Simulation summary

Within rVV10, NiPd3Fe2 (C2/m) is found to have a N(E) within ~0.2 eV of EF of 0.905 states/eV per atom, a degree of spin polarisation around EF of -68.91 % and a maximum spin magnetic moment on a single atom of 2.953 μB.
Within optB88-vdW, PbSrP (P4/nmm) (at 4.5 GPa) is found to have a N(E) within ~0.2 eV of EF of 0.259 states/eV per atom.